{"compound": "Sr2Ag2SeTeF2", "space_group": "Cm", "method": "HSE", "average volume per atom [Å³ per atom]": 21.7}
{"compound": "WV2Ge2Si4", "space_group": "C2/m", "method": "r²SCAN", "average volume per atom [Å³ per atom]": 13.5}